* Al1 Cu1 Fe1 (P4/nmm), (1 0 0) surface, 7.3 Å thick film: SCAN+rVV10 net moment 0.88 μB per atom
* Co2FeNi6 (P-1): SOGGA11 net moment 1.04 μB per atom
* Ag1 Dy1 Si1 (P6̄2m), (101̄0) surface, 6.0 Å thick film: PBEsol net moment 1.61 μB per atom
* CoPt8 (I4/mmm), (100) surface, 8.2 Å film: HSE06 net moment 0.68 μB per atom
* Cr1 Mn1 Si1 V1 (F4̄3m), (1 1 0) surface, 8.0 Å thick film: PBEsol (remark: doubtful) net moment 0.53 μB per atom
* Cl4 F2 K1 Re1 (I4/mmm): r2SCAN net moment 0.25 μB per atom
* Mo1 O4 Zr1 (Cmmm), (1 0 0) surface, 13.4 Å thick film: HISS net moment 0.33 μB per atom
* NdCrO4 (I41/amd): SOGGA net moment 0.67 μB per atom
* Co1 Hf1 Ir1 Zr1 (F4̄3m): HSE12s (remark: not the ground state) net moment 0.45 μB per atom
* Ge4 Nb1 Ni2 Zr1 (P4mm): PBEsol net moment 0.00 μB per atom
* Al3 Fe4 (I4/mmm), (0 0 1) surface, 9.8 Å thick film: r2SCAN net moment 1.34 μB per atom
* Hf1 O8 Ti2 W1, (100)-oriented slab, thickness ≈ 10 Å, indexed as {100} in the underlying tetragonal cell: r2SCAN (remark: doubtful: the cell isn't fully relaxed) net moment 0.16 μB per atom
* Fe4 Ni1 Pt5 (P4/mmm), (1 1 0) surface, 7.6 Å thick film: HSE06 (remark: doubtful: the cells may be in different spin or electronic states, so their differences needn't come from the stated change) net moment 1.64 μB per atom
* Al6 Cu1 Ni1 Ti4 (P3̄m1): optB88-vdW net moment 0.20 μB per atom
* Ni2 Pt1 Rh1 (P4mm), (1 1 0) surface, 5.7 Å thick film: vdW-DF2 net moment 0.46 μB per atom
* Br18 Mg3 Mn2 Sn1 (P1̄): PBEsol (remark: doubtful: it relaxed to a cell whose proportions differ from the given one's by over 8%) net moment 0.25 μB per atom
* Co1 Pt3 (Pmmm), (1 1 0) surface, 8.8 Å thick film: PBEsol+SOC net moment 0.70 μB per atom
* NiVO4 (C2/c), (110) surface, 9.0 Å film: EV93 net moment 0.33 μB per atom
* RuNi2Cu (R3m), (11-20) surface, 6.4 Å film: BLYP (remark: doubtful) net moment 0.35 μB per atom
* Co5 Ni2 (C2/m), (0 0 1) surface, 5.4 Å thick film: r2SCAN net moment 1.60 μB per atom
* rhombohedral ErOF: HSE06 net moment 1.00 μB per atom
* Cu2 Sm1 Sn2 (P4/nmm), (1 0 0) surface, 4.4 Å thick film: PBEsol net moment 1.16 μB per atom
* Fe3 Pd5 (Cmmm): LAK net moment 1.43 μB per atom
* Co2 Dy1 Ge2 (I4/mmm), (1 0 0) surface, 3.9 Å thick film: PBEsol (remark: doubtful) net moment 1.09 μB per atom
* B1 Co6 Hf2, (111)-oriented slab, around 9 Å in thickness, indices relative to the ordered structure's axes, outermost Co exchanged for Fe: PBEsol net moment 0.74 μB per atom
* rock-salt PuSb, (0 0 1) surface, 12.3 Å thick film: optB86b-vdW net moment 2.51 μB per atom
* Fe1 Li1 O6 Pb2 (C2/c), (0 0 1) surface, 8.5 Å thick film: r2SCAN (remark: not the ground state) net moment 0.37 μB per atom
* Hf1 V1 (Pm3̄m): MS2 net moment 1.43 μB per atom
* MnBiSe2Br, (001) film, about 13 Å thick, with As for the outermost Bi: r2SCAN net moment 1.00 μB per atom
* Mg3 Rh4 V1 (P4/mmm): LDA net moment 0.00 μB per atom
* orthorhombic YNiO₃, (1 0 0) surface, 11.0 Å thick film: PBEsol net moment 0.00 μB per atom
* Fe2 Ge3 Mn3 (Fmmm): rVV10 net moment 0.40 μB per atom